## YNiGe (space group P4/nmm)
DFT-PBEsol results
elastic constant C33: 157.9 GPa
elastic constant C44: 45.52 GPa
Drude plasma energy (mean over directions): 3.273 eV
Drude plasma energy (in the basal plane): 3.476 eV
resistivity times mean free path, ρλ (mean over directions): 13.47 10⁻¹⁶ Ω m²
resistivity times mean free path, ρλ (in the basal plane): 11.56 10⁻¹⁶ Ω m²

## CdAs2O6 (space group P-31m, #162)
DFT-PBEsol results
elastic constant C33: 163.7 GPa
elastic constant C44: 40.17 GPa
Poisson's ratio (Hill average): 0.309
longitudinal speed of sound in a polycrystal: 6.208 km/s
transverse speed of sound in a polycrystal: 3.264 km/s
elastic Debye temperature: 484.4 K

## CaCoAlSi2 (space group I-4m2, #119)
DFT-HSE06 results
elastic constant C33: 231.6 GPa
elastic constant C44: 74.55 GPa
Poisson's ratio (Hill average): 0.242
longitudinal speed of sound in a polycrystal: 7.196 km/s
transverse speed of sound in a polycrystal: 4.197 km/s
elastic Debye temperature: 549.3 K

## SrRh2B2N (space group I4/mmm, #139)
DFT-PBEsol results
elastic constant C33: 339.6 GPa
elastic constant C44: 76.15 GPa
Drude plasma energy (mean over directions): 4.688 eV
Drude plasma energy (in the basal plane): 5.476 eV
Drude plasma energy (along c): 2.442 eV
resistivity times mean free path, ρλ (mean over directions): 15.18 10⁻¹⁶ Ω m²

## RbNaIn2Si2 (space group P4mm)
DFT-PBEsol results
elastic constant C33: 20.04 GPa
elastic constant C44: 8.50 GPa
Poisson's ratio (Hill average): 0.300
longitudinal speed of sound in a polycrystal: 3.039 km/s
transverse speed of sound in a polycrystal: 1.623 km/s
elastic Debye temperature: 178.4 K

## Sc2PbSnO6 (space group R-3, #148)
DFT-PBEsol results
elastic constant C33: 213.4 GPa
elastic constant C44: 48.74 GPa
Poisson's ratio (Hill average): 0.307
longitudinal speed of sound in a polycrystal: 5.916 km/s
transverse speed of sound in a polycrystal: 3.122 km/s
elastic Debye temperature: 430.7 K

## Ti2MoCu6 (space group P6/mmm)
DFT-PBEsol results
elastic constant C33: 331.5 GPa
elastic constant C44: 54.98 GPa
Poisson's ratio (Hill average): 0.295
longitudinal speed of sound in a polycrystal: 5.846 km/s
transverse speed of sound in a polycrystal: 3.150 km/s
elastic Debye temperature: 449.3 K

## BaSnV2O8 (space group P-3m1, #164)
BEEF-vdW results
elastic constant C33: 83.82 GPa
elastic constant C44: 24.27 GPa
Poisson's ratio (Hill average): 0.314
longitudinal speed of sound in a polycrystal: 5.039 km/s
transverse speed of sound in a polycrystal: 2.627 km/s
elastic Debye temperature: 339.3 K

## MgCd2SSe2 (space group P3m1, #156)
DFT-PBEsol results
elastic constant C33: 118.5 GPa
elastic constant C44: 38.00 GPa
Poisson's ratio (Hill average): 0.283
longitudinal speed of sound in a polycrystal: 4.558 km/s
transverse speed of sound in a polycrystal: 2.505 km/s
elastic Debye temperature: 302.7 K

## CaZn3Ge (space group P4mm, #99)
DFT-PBEsol results
elastic constant C33: 141.5 GPa
elastic constant C44: 50.29 GPa
Drude plasma energy (mean over directions): 5.386 eV
Drude plasma energy (in the basal plane): 5.449 eV
Drude plasma energy (along c): 5.257 eV
resistivity times mean free path, ρλ (mean over directions): 15.89 10⁻¹⁶ Ω m²

## TiCoPtAl (space group I-4m2, #119)
DFT-HSE06 results
elastic constant C33: 349.6 GPa
elastic constant C44: 108.9 GPa
Poisson's ratio (Hill average): 0.281
longitudinal speed of sound in a polycrystal: 5.879 km/s
transverse speed of sound in a polycrystal: 3.245 km/s
elastic Debye temperature: 452.5 K

## Nb3Ag2 (space group I4/mmm, #139)
DFT-PBEsol results
elastic constant C33: 233.0 GPa
elastic constant C44: 67.12 GPa
Drude plasma energy (mean over directions): 4.791 eV
Drude plasma energy (in the basal plane): 5.020 eV
Drude plasma energy (along c): 4.296 eV
resistivity times mean free path, ρλ (mean over directions): 10.75 10⁻¹⁶ Ω m²